HSE06 on r2SCAN+rVV10 geometries predicts that layered hexagonal AlN co-doped with 8.33 cat% In and 8.33 cat% Gd, held flat (stress-free, one quasi-random Al40In4Gd4N48 cell) (remark: not checked against measurements; 4f levels left out) has a highest filled level relative to the wurtzite phase's (aligned at the anions) of 0.91 eV and a lowest empty level relative to the wurtzite phase's (aligned at the anions) of 0.23 eV.
HSE06 on r2SCAN+rVV10 geometries predicts that Al0.75Sc0.25N in the layered hexagonal phase constrained to stay flat, with As replacing 2.08% of the anions (stress-free, one quasi-random Al36Sc12N47As cell) (remark: not checked against measurements) has a highest filled level relative to the wurtzite phase's (aligned at the anions) of 1.10 eV and a lowest empty level relative to the wurtzite phase's (aligned at the anions) of -0.18 eV.